Relaxed structures from a DFT study of C on N's site at the perfect basal screw dislocation in AlN (P63mc)

They can include metastable forms and reference structures, such as a clean host or a free molecule. Learned potentials proposed many of the starting structures, and made any amorphous part.

The defect in the dipole's cell (Al288CN287, charge +1), relaxed in r2SCAN:
576
Lattice="16.2484 -14.9327 1.5532 16.1962 14.9327 -1.5536 0 0 12.4276" pbc="T T T"
N 22.736 7.143 -0.67
Al 10.144 7.748 -0.582
Al 20.945 7.759 -0.487
N 20.942 9.656 -0.462
N 20.97 4.633 -0.383
Al 11.952 5.277 -0.384
N 11.936 7.174 -0.435
N 17.334 7.17 -0.372
Al 15.54 7.763 -0.36
N 15.537 9.658 -0.361
Al 11.944 10.247 -0.439
Al 17.332 10.248 -0.358
N 15.549 4.683 -0.281
Al 17.341 5.275 -0.296
N 17.322 12.145 -0.289
Al 15.53 12.736 -0.262
N 11.929 2.193 -0.163
Al 20.931 2.731 -0.243
N 17.33 2.187 -0.125
Al 15.538 2.786 -0.134
N 15.558 -0.3 0.119
Al 17.341 0.291 0.096
N 20.919 -0.36 0.213
Al 11.956 0.289 0.158
N 3.775 2.201 0.181
Al 29.07 2.798 0.176
N 17.348 -2.792 0.293
Al 15.552 -2.197 0.267
N 25.471 2.296 0.339
N 11.959 -2.797 0.356
Al 20.909 -2.244 0.401
N 10.197 -0.306 0.351
Al 10.173 -2.193 0.5
Al 22.68 0.131 0.465
Al 7.443 2.791 0.515
N 10.16 -5.274 0.619
N 7.44 4.694 0.581
Al 25.457 5.262 0.589
Al 22.716 -4.742 0.707
N 22.712 -2.809 0.668
Al 6.536 -4.673 0.925
Al 23.646 7.756 0.859
N 26.398 -5.287 0.957
N 6.521 -2.774 0.957
N 23.661 4.649 0.957
Al 9.23 5.266 0.96
N 9.22 7.167 0.95
Al 26.391 -2.161 1.072
Al 23.728 2.764 1.058
N 20.035 7.159 1.076
Al 12.845 7.761 1.127
N 12.843 9.656 1.116
Al 20.029 10.248 1.108
N 28.169 -2.789 1.204
Al 4.731 -2.201 1.169
N 26.397 -0.27 1.214
N 9.179 2.194 1.234
N 12.854 4.685 1.196
Al 20.043 5.262 1.165
N 14.638 7.173 1.193
Al 18.239 7.758 1.171
N 18.236 9.655 1.185
Al 14.639 10.246 1.195
Al 6.479 0.324 1.302
N 18.246 4.681 1.262
Al 14.647 5.276 1.256
N 14.629 12.142 1.275
Al 18.226 12.735 1.273
N 4.718 -0.302 1.372
N 31.773 -0.299 1.434
Al 28.179 0.302 1.405
N 14.632 2.192 1.436
N 20.014 2.17 1.359
Al 12.844 2.79 1.376
Al 18.227 2.786 1.404
Al 1.117 0.296 1.459
N 14.654 -12.74 1.667
Al 18.241 -12.14 1.696
N 12.872 -0.302 1.727
N 18.237 -0.309 1.682
Al 14.65 0.292 1.654
Al 20.009 0.286 1.708
N 28.171 2.198 1.722
N 18.255 -10.241 1.839
Al 14.668 -9.651 1.849
N 14.656 -2.789 1.836
Al 18.235 -2.207 1.846
Al 4.683 2.802 1.778
N 12.876 -10.24 1.908
Al 20.045 -9.65 1.932
N 14.658 -7.756 1.914
Al 18.244 -7.174 1.934
N 18.243 -5.278 1.926
Al 14.654 -4.683 1.915
Al 12.862 -2.199 1.881
Al 9.22 0.274 1.896
N 6.439 2.18 1.935
Al 26.416 2.833 1.899
N 20.044 -7.755 2.023
Al 12.865 -7.159 1.982
N 12.864 -5.27 1.996
Al 20.029 -4.701 2.015
N 20.027 -2.807 1.96
N 23.718 -0.348 2.022
N 9.234 -2.778 2.098
N 26.39 4.707 2.111
Al 6.505 5.262 2.13
N 9.241 -7.769 2.161
N 23.684 -5.28 2.235
Al 9.246 -4.679 2.187
Al 23.687 -2.232 2.228
Al 23.677 -7.187 2.255
N 22.733 7.162 2.438
N 7.453 -5.273 2.451
Al 25.484 -4.69 2.491
Al 7.453 -2.188 2.499
Al 22.733 5.265 2.519
Al 10.14 7.755 2.52
N 25.467 -2.787 2.575
N 10.161 4.683 2.557
Al 20.938 7.758 2.615
N 20.938 9.656 2.642
N 3.82 -2.788 2.722
N 7.5 -0.293 2.709
N 22.673 2.149 2.714
N 20.94 4.685 2.726
Al 11.95 5.278 2.723
N 11.935 7.176 2.673
N 17.335 7.173 2.733
Al 15.54 7.762 2.745
N 15.538 9.658 2.747
Al 11.941 10.239 2.665
Al 17.333 10.248 2.747
Al 29.088 -2.198 2.786
Al 25.459 0.284 2.797
Al 10.156 2.795 2.777
N 15.546 4.685 2.825
Al 17.339 5.278 2.807
N 17.324 12.144 2.818
Al 15.532 12.734 2.846
N 29.091 -0.303 2.937
N 11.931 2.191 2.943
Al 20.916 2.791 2.874
N 2.023 -0.299 2.987
Al 3.805 0.306 2.974
Al 30.875 0.293 3.008
N 17.323 2.191 2.98
Al 15.533 2.788 2.972
N 17.344 -12.738 3.225
Al 15.558 -12.144 3.237
N 15.552 -0.299 3.227
Al 17.333 0.296 3.206
N 20.945 -0.32 3.301
Al 11.956 0.288 3.264
N 3.776 2.197 3.289
Al 29.078 2.798 3.285
N 15.565 -10.247 3.386
Al 17.354 -9.653 3.401
N 17.342 -2.791 3.405
Al 15.549 -2.197 3.375
Al 22.702 0.314 3.427
N 25.406 2.189 3.408
N 20.957 -10.231 3.483
Al 11.98 -9.636 3.491
N 17.349 -7.758 3.479
N 11.958 -7.745 3.541
Al 15.555 -7.167 3.469
N 15.553 -5.273 3.471
Al 17.343 -4.687 3.471
N 11.959 -2.796 3.463
Al 20.946 -2.218 3.51
N 10.197 -0.307 3.456
Al 20.955 -7.179 3.594
N 20.962 -5.279 3.574
Al 11.956 -4.688 3.556
Al 10.173 -2.193 3.606
Al 7.445 2.785 3.624
Al 10.158 -7.168 3.698
N 10.16 -5.27 3.724
N 22.739 -2.797 3.743
N 7.443 4.683 3.691
Al 25.454 5.289 3.702
N 22.752 -7.768 3.773
Al 22.753 -4.695 3.765
Al 6.534 -4.675 4.03
Al 23.644 7.768 3.968
N 26.39 -5.277 4.054
N 6.52 -2.776 4.063
Al 23.671 2.797 4.127
N 23.668 4.686 4.062
Al 9.23 5.266 4.064
N 9.218 7.168 4.055
Al 26.404 -2.198 4.181
N 20.028 7.178 4.187
Al 12.844 7.76 4.234
N 12.842 9.654 4.224
Al 20.027 10.249 4.215
N 28.184 -2.801 4.312
Al 4.73 -2.202 4.277
N 26.424 -0.311 4.328
N 9.18 2.188 4.343
N 12.853 4.686 4.303
Al 20.027 5.286 4.276
N 14.638 7.174 4.3
Al 18.233 7.766 4.279
N 18.232 9.661 4.293
Al 14.637 10.246 4.302
Al 6.479 0.322 4.41
N 18.236 4.69 4.371
Al 14.645 5.278 4.363
N 14.63 12.141 4.384
Al 18.225 12.735 4.381
N 4.717 -0.303 4.48
N 31.777 -0.301 4.544
Al 28.187 0.292 4.508
N 14.629 2.194 4.543
N 19.998 2.19 4.465
Al 12.841 2.791 4.483
Al 18.216 2.794 4.511
Al 1.119 0.296 4.567
N 14.661 -12.741 4.776
Al 18.244 -12.14 4.803
N 12.869 -0.302 4.834
N 18.243 -0.303 4.782
Al 14.646 0.294 4.761
Al 20.019 0.303 4.797
N 28.156 2.192 4.815
N 18.257 -10.241 4.946
N 14.654 -2.789 4.943
Al 18.244 -2.201 4.948
Al 4.683 2.802 4.885
N 12.88 -10.242 5.016
Al 14.67 -9.65 4.956
Al 20.047 -9.648 5.037
N 14.657 -7.756 5.021
Al 18.25 -7.17 5.039
N 18.253 -5.274 5.03
Al 14.653 -4.683 5.022
Al 12.861 -2.197 4.989
Al 9.221 0.272 5.003
N 6.439 2.178 5.045
Al 26.383 2.805 4.974
N 20.046 -7.753 5.128
Al 12.863 -7.162 5.089
N 12.862 -5.271 5.103
Al 20.044 -4.69 5.11
N 20.037 -2.794 5.058
N 23.727 -0.306 5.082
N 9.235 -2.775 5.204
N 26.384 4.688 5.201
Al 6.505 5.262 5.233
N 9.242 -7.751 5.27
N 23.681 -5.276 5.328
Al 9.246 -4.675 5.293
Al 23.678 -2.199 5.302
Al 23.673 -7.181 5.352
N 22.728 7.176 5.546
N 7.453 -5.264 5.559
Al 25.475 -4.687 5.591
Al 7.452 -2.19 5.606
Al 22.73 5.283 5.625
Al 10.139 7.756 5.621
N 25.459 -2.785 5.686
N 10.161 4.682 5.664
Al 20.934 7.769 5.725
N 3.82 -2.787 5.83
N 7.5 -0.294 5.817
N 22.661 2.173 5.789
N 20.936 4.703 5.83
Al 11.95 5.278 5.831
N 11.934 7.176 5.78
N 17.332 7.178 5.842
N 20.937 9.664 5.751
Al 11.937 10.24 5.768
Al 29.089 -2.2 5.894
Al 25.452 0.281 5.884
Al 10.156 2.794 5.885
N 15.543 4.687 5.933
Al 17.333 5.284 5.916
Al 15.538 7.765 5.854
N 15.535 9.66 5.855
Al 17.33 10.251 5.856
N 17.32 12.148 5.927
N 29.093 -0.304 6.047
Al 20.905 2.809 5.971
Al 15.527 12.736 5.955
N 2.022 -0.299 6.097
Al 3.804 0.306 6.083
Al 30.875 0.293 6.115
N 11.931 2.191 6.052
N 17.316 2.194 6.087
Al 15.528 2.79 6.08
N 17.348 -12.738 6.333
Al 15.563 -12.143 6.344
N 15.55 -0.299 6.332
Al 17.33 0.298 6.305
N 20.941 -0.304 6.395
Al 11.957 0.289 6.373
N 3.776 2.199 6.398
Al 29.076 2.799 6.378
N 15.568 -10.246 6.492
Al 17.356 -9.652 6.507
N 17.344 -2.79 6.506
Al 15.551 -2.196 6.48
Al 22.697 0.336 6.469
N 25.406 2.191 6.504
N 20.958 -10.231 6.589
Al 11.975 -9.642 6.593
N 17.351 -7.757 6.583
N 11.955 -7.749 6.648
Al 15.556 -7.166 6.574
N 15.555 -5.272 6.576
Al 17.345 -4.685 6.572
N 11.96 -2.793 6.57
Al 20.949 -2.203 6.608
N 10.197 -0.305 6.565
Al 20.957 -7.174 6.696
N 20.964 -5.274 6.677
Al 11.957 -4.684 6.663
Al 10.172 -2.192 6.714
Al 7.444 2.79 6.733
Al 10.16 -7.156 6.805
N 10.161 -5.262 6.832
Al 22.754 -4.678 6.844
N 22.742 -2.776 6.842
N 7.441 4.691 6.801
Al 25.457 5.296 6.795
N 22.751 -7.769 6.876
Al 6.534 -4.673 7.14
Al 23.643 7.763 7.079
N 26.387 -5.277 7.157
N 6.521 -2.774 7.171
Al 23.67 2.819 7.193
N 23.675 4.701 7.156
Al 9.23 5.266 7.169
N 9.217 7.168 7.158
Al 26.395 -2.191 7.284
N 20.027 7.186 7.297
Al 12.844 7.762 7.34
N 12.84 9.657 7.33
Al 20.028 10.248 7.325
N 28.177 -2.799 7.419
Al 4.73 -2.202 7.384
N 26.413 -0.305 7.436
N 12.853 4.686 7.411
Al 20.025 5.297 7.382
N 14.637 7.175 7.409
Al 18.232 7.769 7.388
N 18.231 9.663 7.401
Al 14.635 10.249 7.409
Al 6.479 0.324 7.516
N 9.18 2.194 7.452
N 18.235 4.694 7.477
Al 14.646 5.278 7.473
N 14.62 12.146 7.493
Al 18.225 12.736 7.488
N 4.718 -0.303 7.587
Al 28.177 0.296 7.61
N 19.989 2.199 7.566
Al 12.843 2.79 7.591
Al 18.211 2.798 7.614
N 31.768 -0.299 7.657
Al 1.114 0.296 7.676
N 14.632 2.195 7.654
N 14.661 -12.74 7.876
Al 18.243 -12.14 7.911
N 12.872 -0.3 7.943
N 18.232 -0.304 7.881
Al 14.65 0.294 7.869
Al 20 0.311 7.882
N 28.171 2.195 7.91
N 14.656 -2.788 8.05
Al 18.243 -2.201 8.049
Al 4.684 2.807 7.992
Al 26.412 2.831 8.043
N 12.88 -10.241 8.117
N 18.258 -10.24 8.053
Al 14.67 -9.651 8.06
Al 20.047 -9.647 8.141
N 14.658 -7.755 8.126
Al 18.248 -7.17 8.143
N 18.249 -5.274 8.134
Al 14.654 -4.683 8.128
Al 12.863 -2.196 8.096
Al 9.221 0.275 8.112
N 20.045 -7.753 8.23
Al 12.864 -7.161 8.194
N 12.863 -5.271 8.208
Al 20.036 -4.689 8.203
N 20.038 -2.796 8.156
N 23.715 -0.283 8.194
N 6.438 2.18 8.153
N 9.235 -2.775 8.313
N 26.394 4.71 8.29
Al 6.508 5.276 8.343
N 9.244 -7.745 8.37
Al 23.675 -7.184 8.445
N 23.679 -5.278 8.417
Al 9.245 -4.676 8.403
Al 23.678 -2.168 8.396
N 7.452 -5.266 8.669
Al 25.473 -4.685 8.689
Al 7.452 -2.188 8.713
Al 22.744 5.245 8.742
N 22.734 7.153 8.659
Al 10.143 7.749 8.72
N 25.447 -2.784 8.793
N 22.657 2.247 8.829
N 10.159 4.692 8.774
Al 20.941 7.755 8.837
N 3.82 -2.787 8.938
N 7.5 -0.292 8.924
N 20.932 4.715 8.937
Al 11.951 5.278 8.939
N 11.935 7.175 8.887
N 20.939 9.656 8.86
Al 11.94 10.247 8.872
Al 29.076 -2.196 9.002
Al 25.434 0.33 8.98
Al 10.155 2.8 8.994
N 15.548 4.686 9.042
Al 17.341 5.281 9.028
N 17.335 7.176 8.953
Al 15.54 7.765 8.962
N 15.535 9.66 8.961
Al 17.331 10.251 8.964
N 17.32 12.147 9.034
Al 20.905 2.834 9.057
Al 15.527 12.737 9.06
N 2.022 -0.297 9.203
N 29.063 -0.3 9.164
Al 3.804 0.309 9.189
Al 30.858 0.293 9.228
N 11.93 2.193 9.159
N 17.328 2.192 9.2
Al 15.536 2.788 9.19
N 17.343 -12.738 9.44
N 15.557 -0.299 9.441
Al 17.34 0.294 9.415
Al 15.556 -12.145 9.451
N 20.907 -0.313 9.468
Al 11.957 0.29 9.48
Al 22.61 0.442 9.48
N 3.775 2.203 9.503
Al 29.067 2.793 9.489
N 15.565 -10.247 9.599
Al 17.354 -9.653 9.613
N 17.346 -2.789 9.612
Al 15.552 -2.196 9.586
N 25.501 2.232 9.565
N 20.961 -10.221 9.697
Al 11.982 -9.636 9.697
N 17.35 -7.757 9.689
Al 15.555 -7.167 9.68
N 15.555 -5.272 9.683
Al 17.345 -4.685 9.678
N 11.96 -2.794 9.677
Al 20.936 -2.196 9.703
N 10.197 -0.305 9.673
N 11.96 -7.744 9.755
Al 20.947 -7.181 9.8
N 20.946 -5.28 9.778
Al 11.957 -4.686 9.769
Al 10.173 -2.192 9.822
Al 7.444 2.793 9.838
Al 10.16 -7.164 9.912
N 10.162 -5.267 9.94
Al 22.72 -4.717 9.901
N 22.739 -2.781 9.938
N 7.441 4.697 9.905
Al 25.457 5.274 9.898
N 22.756 -7.738 9.988
Al 6.534 -4.674 10.247
Al 23.646 7.761 10.182
N 26.39 -5.283 10.256
N 6.52 -2.774 10.279
Al 23.774 2.675 10.259
N 23.69 4.617 10.276
Al 9.226 5.279 10.277
N 9.209 7.197 10.266
Al 26.369 -2.179 10.385
N 20.032 7.169 10.413
Al 12.844 7.764 10.447
N 12.837 9.661 10.436
Al 20.03 10.247 10.43
N 28.157 -2.788 10.528
Al 4.73 -2.2 10.491
N 12.855 4.685 10.518
Al 20.04 5.277 10.502
N 14.637 7.175 10.515
Al 18.237 7.763 10.497
N 18.234 9.659 10.507
Al 14.636 10.248 10.516
N 26.322 -0.3 10.57
Al 6.479 0.325 10.622
N 9.178 2.194 10.557
N 18.249 4.681 10.588
Al 14.647 5.277 10.579
N 14.622 12.144 10.597
Al 18.226 12.735 10.594
N 4.718 -0.301 10.693
Al 28.138 0.289 10.729
N 20.03 2.168 10.671
Al 12.844 2.79 10.698
Al 18.235 2.783 10.727
N 31.769 -0.299 10.759
Al 1.114 0.296 10.781
N 14.633 2.193 10.76
N 14.653 -12.741 10.987
Al 18.241 -12.14 11.017
N 12.873 -0.301 11.049
N 18.251 -0.308 10.998
Al 14.651 0.293 10.976
Al 20.035 0.278 11.002
N 28.159 2.19 11.035
Al 4.684 2.808 11.099
N 12.877 -10.244 11.226
N 18.256 -10.24 11.16
Al 14.668 -9.653 11.167
Al 20.044 -9.647 11.249
N 14.658 -7.757 11.233
N 18.247 -5.275 11.243
Al 14.655 -4.682 11.235
N 14.657 -2.788 11.156
Al 12.863 -2.198 11.203
Al 18.241 -2.205 11.158
Al 9.22 0.275 11.218
Al 26.417 2.857 11.173
N 20.043 -7.752 11.338
Al 12.866 -7.158 11.301
Al 18.244 -7.171 11.251
N 12.864 -5.269 11.316
Al 20.035 -4.698 11.317
N 20.039 -2.802 11.257
C 23.553 0.691 11.265
N 6.438 2.182 11.257
N 9.235 -2.777 11.42
N 26.399 4.718 11.407
Al 6.507 5.278 11.446
N 9.241 -7.761 11.477
N 23.669 -5.16 11.541
Al 9.246 -4.679 11.509
Al 23.662 -2.738 11.54
Al 23.669 -7.149 11.559
N 7.453 -5.27 11.775
Al 25.534 -4.73 11.815
Al 7.453 -2.188 11.82
Al 22.756 5.238 11.828
N 25.464 -2.809 11.905
N 10.159 4.691 11.875
N 3.82 -2.788 12.044
N 7.499 -0.291 12.03
Al 29.08 -2.195 12.106
Al 25.438 0.461 12.13
N 22.738 2.006 12.073
Al 10.155 2.799 12.097
N 2.022 -0.298 12.308
N 29.073 -0.3 12.257
Al 3.805 0.308 12.294
Al 30.864 0.294 12.328
N 17.342 -12.738 12.546
Al 15.555 -12.144 12.557
N 15.563 -10.247 12.707
Al 17.353 -9.653 12.721
N 20.96 -10.221 12.804
Al 11.986 -9.63 12.806
N 17.35 -7.758 12.797
Al 15.554 -7.168 12.788
N 15.554 -5.273 12.79
Al 17.344 -4.688 12.789
N 11.961 -7.742 12.861
Al 20.942 -7.184 12.912
N 20.941 -5.283 12.898
Al 11.956 -4.689 12.877
Al 10.158 -7.173 13.019
N 22.755 -7.735 13.085
